Calculated properties

LiTlCl4 [C2/m] was studied in rev-vdW-DF2, where its mean distance from Cl to its 3 nearest neighbours equals 2.618 Å.
Within HSE06, LaBrClI [P-1] ((2+2) SL) is found to have a mean distance from Cl to its 3 nearest neighbours of 2.985 Å.